Computed values

1. tetragonal Cu2InFeSe4(100) slab (#121), d_slab = 14.1 Å: DFT (PBEsol) surface energy 0.64 J/m2
2. ZrMo2Ga4 (I4/mmm): r2SCAN meta-GGA bulk modulus 163 GPa
3. Nb12PtSn3 (Pmmm): TM density of states within about 0.4 eV of the Fermi level 1.031 states/eV per atom
4. NbW5Mo2 (I4/mmm), neutral W vacancy (next to 8 W), 32-atom cell, from the pure elements: r²SCAN+SOC (remark: doubtful: it includes the strain energy of another functional's geometry) formation energy 4.36 eV
5. monoclinic Ag2Zn3Ga2(001) slab (#12), d_slab = 19.6 Å: GAM work function 4.18 eV
6. monoclinic Cs2TeO2F4(010) slab (#12), d_slab = 6.3 Å: DFT (PBEsol) electron affinity 2.57 eV
7. Ti2RhSi2 (P4/mbm), Ge substituting for Si, 1 in 12: DFT (PBEsol) substitution energy 0.56 eV
8. tetragonal TaNbSn(100) slab (#107), d_slab = 7.0 Å: HISS+SOC density of states within about 0.2 eV of the Fermi level 0.506 states/eV per atom
9. tetragonal Na4UO5 (#87), neutral Na-site vacancy (V(Na)), relative to the pure elements, supercell of 40 atoms: DFT (PBEsol) formation energy 3.77 eV
10. Sn4TeS7, neutral S-site vacancy (V(S)) (site 3 of 3) in a sheet, relative to the pure elements, supercell of 36 atoms: r2SCAN meta-GGA formation energy 2.64 eV
11. tetragonal AgCuAl3(110) slab (#107), d_slab = 11.9 Å: rev-vdW-DF2 (remark: doubtful: it includes the strain energy of another functional's geometry) surface energy 1.23 J/m2
12. orthorhombic Fe6Co2Pt (#71): HSE06 hybrid DFT magnetic moment 2.50 μB/atom